Computed values

HSE run on cadmium metaarsenate (CdAs₂O₆) (space group P3̄1m) finished: calculated min. direct gap = 4.607 eV
HSE run on CsNa₂Bi (space group Pmmn) finished: lattice parameter along the a axis = 5.512 Å, lattice parameter b = 7.661 Å, lattice constant c = 7.837 Å, crystallographic density D_x = 3.892 g/cm³, mean nearest-neighbour distance = 3.449 Å, minimum first-shell coordination distance d_min of Na = 3.232 Å
PBEsol+SOC run on Mn2RuAl3 (space group P4/mmm) finished: total magnetic moment per atom = 0.7 μB per atom
r²SCAN run on wurtzite BeO (space group P63mc), +1% biaxial strain in the (10-10) plane finished: lattice constant c = 4.420 Å, crystallographic density D_x = 2.973 g/cm³, mean nearest-neighbour distance = 1.646 Å, minimum first-shell coordination distance d_min of Be = 1.646 Å, maximum first-shell bond length around beryllium = 1.668 Å, strain component in the direction normal to (101̄0) = -0.444 %; vs lab value: unstrained BeO (alpha, hexagonal, P63mc): density = 3 g/cm³; unstrained BeO (wurtzite, P63mc): a = 2.698, c = 4.376 Å
r²SCAN run on Mo2CuRuNi2Ga2 (space group C222) finished: formation energy from the elements = 0.0 eV/atom
GW (G0W0 from PBEsol) run on BaSi₄O₉ (space group C2), keeping the PbSi₄O₉ lattice finished: calculated bandgap = 7.0 eV
LDA run on rhombohedral arsenic, -3% [112̄0] uniaxial strain (remark: without LO-TO splitting) finished: highest phonon wavenumber at q = 0 (without LO–TO splitting) = 235 cm^-1; vs lab value: unstrained As (A7, R-3m): highest zone-centre phonon = 257 cm⁻¹ (A1g mode, approximate, Raman spectroscopy)
HSE run on ordered Sn₀.₅Ge₀.₅S₂ (space group I4̄), +3% (100) biaxial strain finished: calculated min. direct gap = 3.300 eV